First-principles data

We ran r²SCAN+rVV10 on Cs₂TlBi₃ (P6₃/mmc) and found that its total magnetic moment per atom is 0.0 μ_B/atom.